DFT results

transition-state theory on ωB97M-V//r2SCAN+rVV10 gives the reaction O-[C6H15Si]* + Hf(NMe2)4 → O-Hf(NMe2)3* + [C6H15Si]NMe2 (Hf(NMe2)4 = tetrakis(dimethylamido)hafnium) at a full inhibitor layer of butyl(dimethylamino)dimethylsilane (bound by SiMe2(nBu)(NMe2) + H* → SiC6H15* + C2H7N; 2.5 per nm²), less one molecule per cell, on amorphous HfO2 with 6.7×10¹⁴ OH/cm² (1.19 nm² supercell, gas pressure 10 Pa) (remark: not checked against measurements; from a constrained structure, not a true saddle; one patch of a glass that a learned potential made; other bonds change too; with estimated vibrations) a log10 of the site-normalised net rate (s⁻¹) at 150 °C, parallel reactions not considered of -19.0, a log10 of the site-normalised net rate (s⁻¹) at 250 °C, parallel reactions not considered of -16.7 and a log10 of the site-normalised net rate (s⁻¹) at 350 °C, parallel reactions not considered of -15.1.